Simulation summary

crystal; method; remark; result
CsCl (110) [Pm-3m] on top of ZnCr2O4 (110) [Fd-3m]; r2SCAN+rVV10 with HSE06 band edges; -; "valence-band edge of CsCl above that of ZnCr2O4 -0.899 eV; conduction-band edge of CsCl above that of ZnCr2O4 1.43 eV"
Nd2O3 (0001) [P-3m1] on top of YOF (01-12) [R-3m], fit 2; r2SCAN+rVV10 with HSE06 band edges; 4f levels left out; "valence-band edge of Nd2O3 above that of YOF 0.0625 eV; conduction-band edge of Nd2O3 above that of YOF -1.32 eV"